First-principles data

| crystal | symmetry | method | density [g/cc] | avg. NN distance rNN [Å] | length of lattice vector a [Å] | lattice parameter b [Å] | c [Å] | average I-site bond length (6 nearest neighbors) [Å] |
|---|---|---|---|---|---|---|---|---|
| Li4CuNI2 | Immm, no. 71 | DFT-HSE06 | 3.739 | 2.174 | 3.810 | 6.720 | 12.46 | 2.900 |